{"compound": "Hf1 O3 Se5 Ta3", "space_group": "No. 25", "method": "r2SCAN", "remark": "doubtful: it includes the strain energy of another functional's geometry", "energy of mixing from HfTa3O8 and HfTa3Se8 in the Pmmm structure [meV/atom]": 69.18}